Task: estimate the HSE06 result for Cu2Ga2S2Se3Zn (space group Cm, no. 8).
Answer: computed band gap 1.5 eV